[BEEF-vdW] RaPdCl6 (R-3m): Debye temperature (elastic) = 149.1 K
[HSE] Rb5AgAs2 (R-3m): electron effective mass = 0.19 mₑ
[r²SCAN] NbAu6Ag (C2/m): ρ = 16.44 g/cm3, average nearest-neighbor distance = 2.864 Å, unit-cell edge length a = 9.057 Å, b lattice parameter = 4.162 Å, lattice parameter c = 8.354 Å, β angle of the conventional unit cell = 117.5 degrees
[r²SCAN] InNi2Al (P4/mmm): ΔHf = -0.38 eV atom⁻¹
[r²SCAN+rVV10] CuAsTe (Pbcn): cell volume per atom = 24.4 Å³ per atom
[HSE] Cs4CdAs2 (R-3m): electron effective mass = 0.28 mₑ
[GGA-PBEsol] IrAuF6 (R-3): net spin moment = 0.25 μ_B/atom
[HSE] Ni5B2 (Cmmm): net spin moment = 0.32 μ_B/atom